Computed values

MACE-MPA-0 (machine-learned potential) predicts that GaAlBAs$_3$ [C222$_1$, no. 20] has a lowest optical phonon at the zone centre (negative if imaginary) of 79.76 cm⁻¹.

SevenNet-l3i5 (machine-learned potential) predicts that hafnium zirconium titanium selenide (Hf$_2$ZrTiSe$_8$) [I-4, no. 82] has a lowest optical phonon at the zone centre (negative if imaginary) of -36.01 cm⁻¹.

PET-OMat-S (machine-learned potential) predicts that ordered Nb$_3$Al$_{0.5}$In$_{0.5}$ [Pm-3, no. 200] has a lowest optical phonon at the zone centre (negative if imaginary) of 52.85 cm⁻¹.

PBE predicts that ZrSiC$_2$ [P3m1, no. 156] (ε_[1-100] = +2%, uniaxial) has a lowest optical phonon at the zone centre (negative if imaginary) of 38.22 cm⁻¹.

PET-MAD-S 1.6 (machine-learned potential) predicts that zinc carbide (Zn$_2$C) [Pnnm, no. 58] has a lowest optical phonon at the zone centre (negative if imaginary) of 83.09 cm⁻¹.

PBE+D3(BJ) gives InGa3SeS3 [P3m1] (+1.6% biaxial strain in the (0001) plane) a lowest optical phonon at the zone centre (negative if imaginary) of 18.71 cm⁻¹.

PBEsol predicts that zinc-blende ZnSe [F-43m, no. 216] (+1.5% isotropic strain within the (001) plane) has a lowest optical phonon at the zone centre (negative if imaginary) of 204.4 cm⁻¹.

r²SCAN predicts that titanium aluminum carbide (TiAlC$_2$) [P4/mmm, no. 123] has a lowest optical phonon at the zone centre (negative if imaginary) of 239.2 cm⁻¹.

PBE gives a 2D slab of tin sulfide (SnS$_2$) (under an in-plane biaxial strain of +1.5%) a lowest optical phonon at the zone centre (negative if imaginary) of 185.2 cm⁻¹.

PBEsol gives CSi$_2$N$_4$ [P2$_1$/m, no. 11] a lowest optical phonon at the zone centre (negative if imaginary) of -64.06 cm⁻¹, a mean electronic relative permittivity of 4.823 and a long-wavelength refractive index (mean over directions) of 2.196.

r²SCAN gives Al$_2$NP [P3m1, no. 156] a lowest optical phonon at the zone centre (negative if imaginary) of 159.3 cm⁻¹.

BLYP gives HfSiO$_4$ [Cmmm, no. 65] a lowest optical phonon at the zone centre (negative if imaginary) of 148.7 cm⁻¹.

PBEsol+D3(BJ) gives NaTl-type LiZn a lowest optical phonon at the zone centre (negative if imaginary) of 167.3 cm⁻¹.

SevenNet-0 (machine-learned potential) predicts that SnGe$_3$Si$_2$N$_8$ [Pm, no. 6] has a lowest optical phonon at the zone centre (negative if imaginary) of 87.04 cm⁻¹.

PBE gives In$_2$Al$_2$AsSb$_3$ [Pmm2, no. 25] (+1.6% isotropic strain within the (100) plane) a lowest optical phonon at the zone centre (negative if imaginary) of 40.61 cm⁻¹.

PET-OMat-S (machine-learned potential) gives rhombohedral LaRbS2 [R-3m, rhombohedral] a lowest optical phonon at the zone centre (negative if imaginary) of 62.71 cm⁻¹.

PBE gives In$_2$AlP$_2$As [P3m1, no. 156] a lowest optical phonon at the zone centre (negative if imaginary) of 47.37 cm⁻¹.

r²SCAN gives BaCdOS [Cmcm, no. 63] a lowest optical phonon at the zone centre (negative if imaginary) of -34.26 cm⁻¹, a mean electronic relative permittivity of 4.971 and a long-wavelength refractive index (mean over directions) of 2.230.

PBE gives cubic perovskite MgSnO$_3$ a lowest optical phonon at the zone centre (negative if imaginary) of -250.3 cm⁻¹.

PET-OMat-S (machine-learned potential) predicts that the Ag-Cu-Al compound AgCuAl$_2$ [P-6m2, no. 187] has a lowest optical phonon at the zone centre (negative if imaginary) of 67.62 cm⁻¹.

SevenNet-l3i5 (machine-learned potential) predicts that barium zinc silicide (BaZn$_4$Si$_3$) [P4/mmm, no. 123] has a lowest optical phonon at the zone centre (negative if imaginary) of 54.07 cm⁻¹.

PBEsol gives cadmium indium aluminum oxide (CdInAlO$_4$) [R3m, no. 160] a lowest optical phonon at the zone centre (negative if imaginary) of 68.43 cm⁻¹.

MACE-MPA-0 (machine-learned potential) predicts that ordered Mg$_{0.5}$Zn$_{0.5}$O [R-3m, no. 166] (ε_[11-20] = -1%, uniaxial) has a lowest optical phonon at the zone centre (negative if imaginary) of 102.7 cm⁻¹.

PBEsol predicts that a 2D slab of GeSe (under an in-plane biaxial strain of +1%) has a lowest optical phonon at the zone centre (negative if imaginary) of 70.98 cm⁻¹.

PBEsol predicts that BeZnSe2 [P3m1] has a lowest optical phonon at the zone centre (negative if imaginary) of 71.28 cm⁻¹.

PBEsol gives GaAlAsBi [I2$_1$2$_1$2$_1$, no. 24] a lowest optical phonon at the zone centre (negative if imaginary) of 46.76 cm⁻¹.

PBEsol predicts that TlAlSSe [R3m] (+2.25% biaxial strain in the (0001) plane, other dimensions held) has a lowest optical phonon at the zone centre (negative if imaginary) of 41.18 cm⁻¹.

PET-OMat-S+D3(BJ) (machine-learned potential) gives ordered AlP$_{0.5}$As$_{0.5}$ [R3m, no. 160] (fixed Ga$_2$PAs cell) a lowest optical phonon at the zone centre (negative if imaginary) of 81.65 cm⁻¹.

MACE-MPA-0+D3(BJ) (machine-learned potential) predicts that HgZnSeTe [R3m] (on the lattice of CdZnSeTe) has a lowest optical phonon at the zone centre (negative if imaginary) of 24.88 cm⁻¹.

PET-OMAD-S+D3(BJ) (machine-learned potential) predicts that trigonal In4TeSeS2 [No. 156] has a lowest optical phonon at the zone centre (negative if imaginary) of 10.71 cm⁻¹.

PET-OMat-S (machine-learned potential) predicts that orthorhombic AgAs2CuTe2 [Pmn21, orthorhombic] has a lowest optical phonon at the zone centre (negative if imaginary) of 19.64 cm⁻¹.

PET-OMat-S (machine-learned potential) gives Si$_5$C$_3$ [P-43m, no. 215] (+3% isotropic strain within the (001) plane) a lowest optical phonon at the zone centre (negative if imaginary) of 253.8 cm⁻¹.